Computed values

tetragonal Os4Rh5 in I4/mmm, tetragonal was studied in PET-OMat-S (machine-learned potential), where its V/N equals 14.2 A^3/atom. rhombohedral WRu2Co in R-3m, rhombohedral was studied in PET-OMat-S (machine-learned potential) (remark: without LO-TO splitting), where its highest optical phonon frequency at Γ equals 227 1/cm.